Crystal, Case, Method, Remark, Result
α-quartz SiO2(0001) with 9.7 geminal silanols per nm², "etch step (*O)Si(OH)3 + H3PO4(g) → *OH + Si(OH)3(OPO(OH)2)(g) (H3PO4 breaking the last Si-O back bond; once the site has reacted with 1 H2O), 1.44 nm² cell", transition-state theory on RPBE//r2SCAN+rVV10, r2SCAN+rVV10 missed its lab check on barriers; a barrierless path may exist; a higher saddle may lie on the way; the products lie above the transition state, log10 of the forward rate per vacant site (s⁻¹) from the gas at a reactant partial pressure of 1 Torr and 250 °C -22.6; log10 of the forward rate per vacant site (s⁻¹) from the gas at a reactant partial pressure of 1 Torr and 600 °C -14.4; log10(k/s⁻¹) for barrier crossing from the adsorbed state at 25 °C -30.8; log10(k/s⁻¹) for barrier crossing from the adsorbed state at 250 °C -13.0; log10(k/s⁻¹) for barrier crossing from the adsorbed state at 600 °C -3.6
bare β-Mo2N(001), "etch step HCl(g) → Cl (on 1 Mo) + H (on 1 N) (HCl splitting its H-Cl bond, starting over Mo and N), 1.44 nm² cell", RPBE//r2SCAN+rVV10, "not checked against measurements; its electronic state is in doubt; r2SCAN+rVV10's magnetism here may be an artefact; the surface is metastable, as it has a lower form", "pre-reaction adsorption energy, negative for a bound state 0.07 eV; reaction energy relative to the separated reactants -0.51 eV"
gaseous HfOI2, name: diiodooxohafnium, ωB97X-D3(BJ), -, "ω_1 (harmonic, 6 modes in ascending order) 8 cm-1; ω_2 (harmonic, 6 modes in ascending order) 50 cm-1; ω_3 (harmonic, 6 modes in ascending order) 158 cm-1; ω_4 (harmonic, 6 modes in ascending order) 183 cm-1; ω_5 (harmonic, 6 modes in ascending order) 253 cm-1; ω_6 (harmonic, 6 modes in ascending order) 971 cm-1"
pristine Ru(0001), "reaction TiCl4 → TiCl3* + Cl* at a full inhibitor layer of aniline (bound by aniline → C6H6N* + ½ H2; 1.9 per nm²), less one molecule per cell,, at a gas pressure of 10 Pa, in a 1.57 nm² simulation cell", transition-state theory on r2SCAN+rVV10, "not checked against measurements; from a constrained structure, not a true saddle; other bonds change too; the product can fall back, so it assumes a further step that takes 1 s; with estimated vibrations", "log10(r_net / s⁻¹) per site at 150 °C, competing reactions neglected 3.1; log10(r_net / s⁻¹) per site at 250 °C, competing reactions neglected 2.7; log10(r_net / s⁻¹) per site at 350 °C, competing reactions neglected 2.4"
interstitial N2 in a-InGaZnO with In:Ga:Zn = 3:1:2, "at a site beside a void where it rests at charge 0 as an N2 molecule, with N bonded to Zn at 2.18 Å, and N bonded to Zn at 2.28 Å, Fermi level at the conduction band minimum, against N2 gas", HSE06 (relaxed in HSE06), a learned potential made the glass; not checked against measurements; without dispersion; one site in one model, charged-state formation energy (q = 0) 1.51 eV
electron-impact ion-pair formation from gas-phase SnO(OH)2 yielding rearranged SnO(OH)⁺ and the OH⁻ anion, -, ωB97M-V//ωB97X-D3(BJ), not checked against measurements, minimum energy thermochemically required for the reaction at 0 K 9.88 eV
Nb(110) with 7.3 F/nm² on the terrace, "etch step *NbF2 + *F → NbF3(g) (the Nb is an adatom, and takes F from the terrace), 1.23 nm² slab cell", transition-state theory on r2SCAN+rVV10, not checked against measurements; the products lie above the transition state, log10 of the rate coefficient for barrier crossing in s⁻¹ at 25 °C 0.2; log10 of the rate coefficient for barrier crossing in s⁻¹ at 250 °C 5.7; log10 of the rate coefficient for barrier crossing in s⁻¹ at 600 °C 8.6
wurtzite Ga0.75Sc0.25N containing 12.5 at.% lutetium relative to total cations, "zero stress, one Ga30Sc12Lu6N48 special quasirandom structure (SQS), single-domain", r2SCAN, not checked against measurements, "piezoelectric stress constant e33 2.10 C m⁻²; piezoelectric stress constant e31 -0.59 C m⁻²; piezoelectric stress constant e15 -0.21 C m⁻²; e31,f piezoelectric coefficient of a substrate-clamped film -1.86 C m⁻²"
"Cu2O(100) surface bearing 5.6 bridging OH groups per nm², representing the native oxide of copper", "reaction O-H* + MoCl5 → O-MoCl4* + HCl at a full inhibitor layer of acetic acid (bound by AcOH + OH* → C2H3O2* + H2O; 5.6 per nm²), less one molecule per cell,, in-plane cell area 1.43 nm²", HSE06-D3(BJ)//r2SCAN+rVV10, not checked against measurements; the separated products may be too high, "overall reaction energy, separated reactants to separated products -0.76 eV"
antipolar orthorhombic (Pbca) Hf0.5Zr0.5O2 with Y on 6.25% of the cation sites and compensating vacancies on 1.56% of the O sites, "clamped to the polar phase's (111) plane at +2% biaxial strain, in its own lowest orientation, one quasi-random Hf15Zr15Y2O63 cell", r2SCAN, not checked against measurements, film energy relative to the polar orthorhombic phase (Pca2_1) film -4.7 meV per formula unit
"Br-modified (100) Si (2×1 reconstruction, starting termination of one H per dimer atom, 0.8 Br-for-H substitutions per nm²)", "recoil ejection of Br from the surface, outermost Br atom with 1 Br-Si bond to the surface, recoil along the outward surface normal, 1.18 nm² cell, 0 K", r2SCAN, -, initial length of the Br–Si bond to the surface 2.25 Å; net Bader charge of the kicked bromine atom prior to recoil -0.68 e
gas-phase reaction GeCl2(OiPr)2 → GeCl(OiPr)2 + Cl, -, ωB97M-V//PBE0-D3(BJ), -, "BDE_298 391.3 kJ/mol; free energy change ΔG for the reaction at 298 K, 1 bar 347 kJ/mol; free energy change ΔG for the reaction at 500 K, 1 bar 317 kJ/mol; free energy change ΔG for the reaction at 700 K, 1 bar 287 kJ/mol"
orthorhombic Pca2_1 Hf0.5Zr0.5O2 with Al and Ge on 12.5% and 6.25% of the cation sites and compensating V_O on 3.12% of the O sites, "at zero stress, one Hf13Zr13Al4Ge2O62 SQS realization, spatially uniform switching, roles of polar and spacer layers exchanged", PBEsol, not checked against measurements; the polar phase is strongly distorted; another path to the same state is lower, "energy barrier to polarisation reversal, ΔE_b 21.1 meV per formula unit"
Ru60W15N25 in the amorphous state, formed by rapid cooling of the melt, r2SCAN on PBEsol geometries, a learned potential made the glass, Fermi-level density of states 0.67 states/(eV atom)
(10-14) surface of NiCl2, "reaction Ni* + 2 Cl* + 2 H2(g) → Ni vacancy + NiH2(g) + 2 HCl(g) at a top Ni atom (originally bonded to 5 Cl), 1.44 nm² slab cell", RPBE//r2SCAN+rVV10, r2SCAN+rVV10 missed its lab check on which materials etch; another spin state is close in energy, overall energy of reaction per atom etched 4.23 eV
gaseous CoCl2(PH3)⁻, anion of: dichloro(phosphine)cobalt, ωB97M-V//ωB97X-D3(BJ), -, spin multiplicity of the lowest electronic state 3